Computed values

At the HSE06 hybrid DFT level, an N vacancy with added H near the interface of pseudomorphic Al0.25Ga0.75N on GaN(0001) (1.0 Å into the Al0.25Ga0.75N from interface 1, the Ga face, (0001), of GaN against Al0.25Ga0.75N) (remark: one site in one model; the passivant doesn't stay bonded at the defect; not checked against measurements) shows a binding energy of H relative to a free H atom (positive if bound), charge state +2 before and after binding of 3.31 eV, a binding energy with respect to free atomic hydrogen (positive if favorable) for a Fermi level at the GaN valence band edge of 2.79 eV and an energy released on binding a free H atom with the Fermi level in the middle of the GaN band gap of 2.13 eV. At the HSE06 hybrid DFT level, Sn on Ga's site with added H near the interface of amorphous Al2O3 on β-Ga2O3(-201) (0.5 Å on the β-Ga2O3 side of interface 1) (remark: one site in one model; includes a wider rearrangement of the stack; not checked against measurements) shows a binding energy of H relative to a free H atom (positive if bound), charge state 0 before and after binding of 3.37 eV and a binding energy (positive if bound) relative to a free H atom (Fermi level at the CBM of β-Ga2O3) of 2.98 eV.